According to r2SCAN+rVV10, a Fe substitutional on Mo (Fe(Mo)) (site 4 of 4) in ordered MoS1.75Te0.25 (P3m1) (sublattice concentration 1/12) has a substitution energy E_sub of 2.29 eV. According to r2SCAN, the (100) surface of In2TeS4 (I4/m) (14.5 Å film) has a computed VBM–CBM gap of 1.76 eV. At the HSE06 level, PdMnTe4 (C2/m) shows a computed VBM–CBM gap of 0.00 eV. At the r2SCAN+SOC level, the (1 0 0) surface plane of ScGeTe (P4/nmm) (13.4 Å thick) (remark: doubtful: it includes the strain energy of another functional's geometry) shows a surface energy γ of 0.96 J/m². At the r2SCAN level, Ga4Pd7CoSc2Mg2 (Imma) (well-separated dopants) shows a DOS near EF (about ±0.4 eV) of 0.425 states/eV per atom, a spin polarisation in the vicinity of the Fermi level of -4.84 %, a cell spin magnetic moment of 3.634 Bohr magnetons and a largest local spin magnetic moment μ_spin of 1.697 Bohr magnetons. According to optB88-vdW+U, CeMg2Si2 (P4/mmm) has a largest local spin magnetic moment μ_spin of 0.493 Bohr magnetons. At the MACE-MPA-0 (machine-learned potential) level, NbAuAl (P63/mmc) shows an enthalpy of formation of -0.31 eV/atom. At the PBEsol level, a Sn substitutional on Ta (Sn(Ta)) in TaS2 (R-3m) (sublattice concentration 1/8) shows a DOS near EF (about ±0.4 eV) of 0.462 states/eV per atom. At the r2SCAN level, Cr8C7P (C2) shows a DOS near EF (about ±0.4 eV) of 0.571 states/eV per atom and an enthalpy of mixing ΔH_mix from the Cmcm end members CrP and CrC of 66.09 meV atom⁻¹. At the PBEsol level, the (010) surface of FrPbBi (Imm2) (10.8 Å film) shows an ionization energy of 3.37 eV. According to LDA, a Ga substitutional on Si (Ga(Si)) in HgCu2SiS3Te (Cm) (sublattice concentration 1/4) (remark: doubtful: it includes the strain energy of another functional's geometry) has a substitution energy E_sub of -0.11 eV. According to PET-MAD-S 1.6+D3(BJ) (machine-learned potential), MgHgZn2Te3Se (P1) has an enthalpy of formation of -0.65 eV/atom. According to vdW-DF-C09, a neutral Sc-on-Ni antisite defect (Sc(Ni)) (site 2 of 4) in SnNi8Sc3 (Cm) (36-atom supercell) has a DOS near EF (about ±0.4 eV) of 0.821 states/eV per atom. At the EAM (force field) level, AlPdPtMg (F-43m) shows a C11 of 108.0 GPa, a C12 of 122.7 GPa and a C44 of 56.88 GPa. At the SCAN level, SnTiGe2O8 (Immm) (remark: doubtful: it includes the strain energy of another functional's geometry) shows an enthalpy of formation of -2.22 eV/atom. At the r2SCAN level, VMoTe4 (P-3m1) shows a largest local spin magnetic moment μ_spin of 1.247 Bohr magnetons. According to HSE06, the (110) surface of Co7Ga3 (C2/m) (7.6 Å film) has a DOS near EF (about ±0.2 eV) of 0.206 states/eV per atom, a spin polarisation in the vicinity of the Fermi level of 23.80 % and a largest local spin magnetic moment μ_spin of 2.142 Bohr magnetons. At the PBEsol level, a Ru substitutional on Hf (Ru(Hf)) in Hf2Si (I4/mcm) (sublattice concentration 1/16) shows a DOS near EF (about ±0.4 eV) of 0.513 states/eV per atom. At the PBEsol level, a neutral Hg monovacancy (V(Hg)) (site 2 of 2) in Zn3Hg2CdSe6 (Pmm2) (24-atom simulation cell, with respect to the elemental phases) shows a formation energy of 2.35 eV. At the rev-vdW-DF2 level, a neutral Ge vacancy (site 2 of 3) in Y2Cu3GaGe4 (P-4m2) (30-atom cell, from the pure elements) (remark: doubtful: it includes the strain energy of another functional's geometry) shows a formation energy of 0.54 eV. At the r2SCAN level, the (0 0 1) surface plane of Ni3La2Si2 (C2/m) (11.9 Å thick) shows a work function of 3.67 eV. At the PBEsol level, Ni3GeSe4 (I-42m) shows an enthalpy of formation of -0.22 eV/atom. At the PBEsol level, a Sn substitutional on Ge (Sn(Ge)) (site 1 of 2) in Ba4Ge2O (P21/m) (sublattice concentration 1/8) shows a DOS near EF (about ±0.4 eV) of 0.395 states/eV per atom. At the r2SCAN+D3(BJ)-ATM level, a vanadium substitutional on Mg in rocksaline MoMgN2 (sublattice concentration 1/8) shows a substitution energy E_sub of 1.32 eV. According to rev-vdW-DF2, Bi2Sc3Se (C2/m) has a DOS near EF (about ±0.4 eV) of 0.479 states/eV per atom. At the HSE06 level, Na2KPO3S (Cm) shows a unit cell dimension a of 7.749 Å, a lattice parameter b of 7.999 Å and a c-axis lattice parameter of 5.490 Å. At the HSE06 level, the (0 0 1) surface plane of AlIrMo (Imma) (11.2 Å thick) shows a DOS near EF (about ±0.2 eV) of 0.383 states/eV per atom. At the HSE06 level, LiGe2As3 (Imm2) (remark: doubtful) shows a computed VBM–CBM gap of 0.41 eV. At the HSE06 level, a Ge substitutional on Ga (Ge(Ga)) (site 1 of 3) in Ga3In3As2Sb4 (Pmm2) (sublattice concentration 1/6) shows a computed energy separation between the highest filled and lowest empty states of 0.000 eV. At the r2SCAN level, an In substitutional on Sr (In(Sr)) in cubic TiSrO3 (sublattice concentration 1/8) shows a unit cell dimension a of 3.905 Å, an average of the 12 shortest interatomic distances from the doping site of 2.768 Å and a change in average atomic volume of -0.145 %. At the vdW-DF3-opt1 level, the (101) surface of Ti3MoCu2 (P4/mmm) (11.8 Å film) (remark: doubtful: it includes the strain energy of another functional's geometry) shows a surface energy γ of 2.49 J/m². At the r2SCAN+rVV10 level, a B substitutional on N (B(N)) (next to 4 Hf and 2 Zr) in ordered Hf0.5Zr0.25Ti0.25N (P4/mmm) (sublattice concentration 1/16) shows a substitution energy E_sub of 2.62 eV.